First-principles data

Task: estimate the PBE+U result for MnTeO4 (P21/c).
Answer: average volume per atom 12.4 Å3/atom

Q: What does r²SCAN+D4 give for tellurium chloride pentafluoride (Cc)?
A: The ρ_calc is 3.46 g/cc.

Q: What does DFT-PBE give for lithium nickel hydride (LiNiH3) (Pm-3m)?
A: The ρ_calc is 3.33 g/cc, the E_hull (compound itself excluded from the hull) is -62 meV atom⁻¹, the cohesive energy (E_coh) is 2.88 eV atom⁻¹ and the D(E_F) is 0.14 per eV per atom.

Q: What does r²SCAN+rVV10 give for magnesium manganese selenide (MgMn4Se5) (Cmcm)?
A: The maximum spin polarization of the current over all directions is 0.0 %, the maximum altermagnetic spin splitting is 0.00 eV, the mean altermagnetic spin-splitting energy ⟨ΔE⟩ is 0.000 eV and the E(lowest non-altermagnetic order) − E(lowest altermagnetic order) is -2.0 meV per magnetic atom.